Simulation summary

r2SCAN molecular dynamics run on Cl/Si(100)-(2×1) (two Cl per dimer, one on each atom), one impact of a neutral 50 eV Ar atom, incident at 55° from the normal, on a line that passes 0.91 Å from Cl 1.9 Å above the top and 1.65 Å from Si 1.2 Å below the top, slab at 0 K, depths below the host's highest atom, negative above it (remark: one trajectory, not a mean) finished: nearest-neighbor distance of the projectile at t = 0.8 fs = 3.72 angstrom, nearest-neighbor distance of the projectile at t = 5 fs = 3.42 angstrom, nearest-neighbor distance of the projectile at t = 9.2 fs = 3.23 angstrom, nearest-neighbor distance of the projectile at t = 13.4 fs = 3.15 angstrom, nearest-neighbor distance of the projectile at t = 17.6 fs = 3.22 angstrom, nearest-neighbor distance of the projectile at t = 21.7 fs = 3.12 angstrom
r2SCAN molecular dynamics run on monolayer of MoS2, one impact of a neutral 5 eV F atom, incident along the normal, aimed at a point 0.1 Å from the highest Mo atom, on a line that passes 1.77 Å from S at the top and 1.80 Å from S at the top, slab at 0 K, depths below the host's highest atom, negative above it (remark: one trajectory, not a mean) finished: nearest-neighbor distance of the projectile at t = 1.2 fs = 3.28 angstrom, nearest-neighbor distance of the projectile at t = 9.6 fs = 2.77 angstrom, nearest-neighbor distance of the projectile at t = 18.1 fs = 2.31 angstrom, nearest-neighbor distance of the projectile at t = 27.3 fs = 1.93 angstrom, nearest-neighbor distance of the projectile at t = 48.3 fs = 1.90 angstrom, nearest-neighbor distance of the projectile at t = 81 fs = 2.15 angstrom
r2SCAN molecular dynamics run on fluorinated m-HfO2(-111) (18.3 F/nm²), one impact of a neutral 25 eV Kr atom, incident along the normal, on a line that passes 1.14 Å from F 1.0 Å above the top and 1.30 Å from Hf 0.5 Å below the top, slab at 0 K, depths below the host's highest atom, negative above it (remark: one trajectory, not a mean) finished: nearest-neighbor distance of the projectile at t = 1.3 fs = 3.37 angstrom, nearest-neighbor distance of the projectile at t = 9.8 fs = 2.77 angstrom, nearest-neighbor distance of the projectile at t = 18.4 fs = 2.23 angstrom, nearest-neighbor distance of the projectile at t = 27.1 fs = 1.93 angstrom, nearest-neighbor distance of the projectile at t = 38.7 fs = 2.21 angstrom, nearest-neighbor distance of the projectile at t = 52.8 fs = 2.05 angstrom
r2SCAN molecular dynamics run on a-SiO2 (free OH areal density 1.4 nm⁻²), one impact of a neutral 25 eV H atom, incident along the normal, on a line that passes 0.34 Å from O 0.6 Å below the top and 1.46 Å from Si 1.2 Å below the top, slab at 0 K, depths below the host's highest atom, negative above it (remark: one trajectory, not a mean; a learned potential made the glass) finished: nearest-neighbor distance of the projectile at t = 5.2 fs = 1.24 angstrom, nearest-neighbor distance of the projectile at t = 6.2 fs = 1.89 angstrom, nearest-neighbor distance of the projectile at t = 15.8 fs = 1.72 angstrom, nearest-neighbor distance of the projectile at t = 26.4 fs = 1.60 angstrom, nearest-neighbor distance of the projectile at t = 37.8 fs = 3.08 angstrom, nearest-neighbor distance of the projectile at t = 48 fs = 3.12 angstrom